Calculated properties

Q: What does r2SCAN+D3(BJ) give for Si3GeTe4I4 (P1)?
A: The density is 4.531 g/cm³, the mean distance to the nearest neighbour is 2.450 Å, the lattice constant a is 7.798 Å, the lattice constant b is 7.867 Å, the lattice constant c is 8.039 Å and the mean distance from Si to its 4 nearest neighbours is 2.465 Å.